First-principles data

- rutile GeO2 (P42/mnm) with W on 4.17% of the Ge sites (1.5×10²¹ cm⁻³), periodic array of neutral dopants, at the undoped r2SCAN lattice, site symmetry mmm, no spin-orbit coupling: TASK on r2SCAN geometries (remark: not checked against measurements) calculated band gap of the undoped host 3.386 eV